First-principles data

We ran PBE on BaCeO<sub>2</sub>F<sub>2</sub> (R3m) (-0.5% biaxial strain in the (10-10) plane) and found that its energy relative to the unstrained cell is 0.341 meV/atom and its mean in-plane stress, positive in tension is -0.466 GPa.